DFT results

crystal & theory & remark & segregation energy of the defect from the RhAl lattice interior (negative = trapped at the boundary) [eV] \\
\hline
transport of a substitutional Ru atom with an accompanying vacancy on the Al sublattice along the Σ3 (111)[1-10] symmetric tilt grain boundary of CsCl-prototype RhAl & PBEsol & not checked against measurements; the defect's lowest form includes an antisite, and might come apart; not relaxed in its magnetic state & -1.64 \\